Computed values

A 2D form of WSSe (180°-twisted bilayer with Se in the hollow position) was studied in DFT (PBE) (remark: doubtful), where its ionization energy equals 5.67 eV.

Within DFT (LDA), a 2D form of tungsten sulfide WS2 (180°-twisted bilayer with S in the hollow position) is found to have an ionization energy of 5.20 eV.

Within hybrid DFT (HSE06), a 2D form of tungsten telluride WTe2 (remark: doubtful: the step to a band edge, which was taken from another method's bands, may not hold here) is found to have an ionization energy of 5.03 eV.

A 2D form of gallium selenide GaSe (double layer, interlayer rotation 180°, Se–Se eclipsed across the interface) was studied in DFT (LDA), where its ionization energy equals 5.81 eV.

Within r²SCAN+rVV10, a 2D form of BiSbSeTe2 (180°-twisted bilayer, Te-on-Se stacking) (remark: doubtful) is found to have an ionization energy of 5.07 eV.